DFT results

r2SCAN gives a Cl interstitial defect in Ti2N (#136) (Cl pushes one N aside and takes its lattice position, Cl2 atmosphere at 1 bar, barring compound formation) (remark: not checked against measurements; the lowest interstitial has a host atom off its site, which may take a high barrier to reach; in the undisturbed crystal it would dissolve less, bind to vacancies more strongly and perhaps move faster) a log₁₀ c_eq (dissolved Cl atoms per host atom, T = 100 °C) of -26.3, a log₁₀ c_eq (dissolved Cl atoms per host atom, T = 400 °C) of -16.6 and a log₁₀ c_eq (dissolved Cl atoms per host atom, T = 800 °C) of -12.1.
PBEsol on rescaled r2SCAN geometries gives a Cl interstitial defect in Au (#225) (P_HCl = P_H2 = 1 bar, solid solution only, compounds not considered) (remark: not checked against measurements; the small cell strains the interstitial, raising its energy) a log₁₀ c_eq (dissolved Cl atoms per host atom, T = 100 °C) of -62.6, a log₁₀ c_eq (dissolved Cl atoms per host atom, T = 400 °C) of -36.8 and a log₁₀ c_eq (dissolved Cl atoms per host atom, T = 800 °C) of -24.7.
PBEsol on rescaled r2SCAN geometries gives a Cl interstitial defect in TiC (#225) (Cl on the C site with the host atom pushed off it, p(HCl) = p(H2) = 1 bar, assuming no compound formation) (remark: not checked against measurements; the lowest interstitial has a host atom off its site, which may take a high barrier to reach) a log₁₀ c_eq (dissolved Cl atoms per host atom, T = 100 °C) of -62.1, a log₁₀ c_eq (dissolved Cl atoms per host atom, T = 400 °C) of -36.3 and a log₁₀ c_eq (dissolved Cl atoms per host atom, T = 800 °C) of -24.3.